In0.125Al0.4375Ga0.4375N/Al0.125Ga0.875N on GaN(0001); HSE06 with spin–orbit coupling (remark: this method failed a lab check: barrier for holes); valence-band edge of In0.125Al0.4375Ga0.4375N above that of Al0.125Ga0.875N -0.101 eV
junction between InxGa1−xN (x = 0.0625) and AlxGa1−xN (x = 0.5625), pseudomorphic on GaN(0001); HSE06 with spin–orbit coupling (remark: this method failed a lab check: barrier for holes); valence-band edge of In0.0625Ga0.9375N above that of Al0.5625Ga0.4375N 0.429 eV
junction between GaSb and Hg0.4375Zn0.25Mg0.3125Se, pseudomorphic on GaSb(110); HSE06 with spin–orbit coupling; valence-band edge of GaSb above that of Hg0.4375Zn0.25Mg0.3125Se 1.30 eV; calculated Eg(GaSb) 0.593 eV; calculated Eg(Hg0.4375Zn0.25Mg0.3125Se) 1.08 eV
junction between SrSnO3 and Ba0.5Sr0.5Zr0.75Sn0.25O3, pseudomorphic on SrHf0.75Ti0.25O3(001); a dielectric-dependent hybrid with spin–orbit coupling; valence-band edge of SrSnO3 above that of Ba0.5Sr0.5Zr0.75Sn0.25O3 -0.104 eV; calculated Eg(SrSnO3) 4.30 eV; calculated Eg(Ba0.5Sr0.5Zr0.75Sn0.25O3) 6.15 eV
junction between LaGaO3 and KxAg1−xTaO3 (x = 0.5), pseudomorphic on BaTiO3(001); a dielectric-dependent hybrid with spin–orbit coupling; valence-band edge of LaGaO3 above that of K0.5Ag0.5TaO3 -0.209 eV; calculated Eg(LaGaO3) 5.45 eV; calculated Eg(K0.5Ag0.5TaO3) 3.58 eV
β-In0.25Ga1.75O3/β-Al0.5In0.5GaO3 on β-Al1.5In0.5O3(010); a dielectric-dependent hybrid with spin–orbit coupling (remark: this method failed a lab check: barrier for holes); valence-band edge of β-In0.25Ga1.75O3 above that of β-Al0.5In0.5GaO3 -0.246 eV
junction between LaInO3 and YLuO3, pseudomorphic on BaSn0.5Ti0.5O3(001); a dielectric-dependent hybrid with spin–orbit coupling; valence-band edge of LaInO3 above that of YLuO3 -0.145 eV; calculated Eg(LaInO3) 4.87 eV; calculated Eg(YLuO3) 6.36 eV
junction between InxAl1−xAs (x = 0.0625) and ZnS1−xSex (x = 0.625), pseudomorphic on GaAs(110); HSE06 with spin–orbit coupling; valence-band edge of In0.0625Al0.9375As above that of ZnS0.375Se0.625 0.719 eV; calculated Eg(In0.0625Al0.9375As) 1.90 eV; calculated Eg(ZnS0.375Se0.625) 2.41 eV
junction between BaxCa1−xTiO3 (x = 0.5) and BaxPb1−xSnO3 (x = 0.5), pseudomorphic on KTaO3(001); a dielectric-dependent hybrid with spin–orbit coupling; valence-band edge of Ba0.5Ca0.5TiO3 above that of Ba0.5Pb0.5SnO3 -0.0214 eV; calculated Eg(Ba0.5Ca0.5TiO3) 3.30 eV; calculated Eg(Ba0.5Pb0.5SnO3) 3.16 eV
junction between SrxCa1−xSnO3 (x = 0.5) and LaScO3, pseudomorphic on Sr0.5Ca0.5SnO3(001); a dielectric-dependent hybrid with spin–orbit coupling; valence-band edge of Sr0.5Ca0.5SnO3 above that of LaScO3 -0.766 eV; calculated Eg(Sr0.5Ca0.5SnO3) 4.62 eV; calculated Eg(LaScO3) 6.19 eV
junction between β-AlInxGa1−xO3 (x = 0.25) and β-(AlxGa1−x)2O3 (x = 0.375), pseudomorphic on β-Ga2O3(−201); a dielectric-dependent hybrid with spin–orbit coupling (remark: this method failed a lab check: barrier for holes); valence-band edge of β-AlIn0.25Ga0.75O3 above that of β-Al0.75Ga1.25O3 0.0589 eV
junction between β-(AlxGa1−x)2O3 (x = 0.125) and β-AlGaO3, pseudomorphic on β-Ga2O3(001); a dielectric-dependent hybrid with spin–orbit coupling (remark: this method failed a lab check: barrier for holes); valence-band edge of β-Al0.25Ga1.75O3 above that of β-AlGaO3 0.0929 eV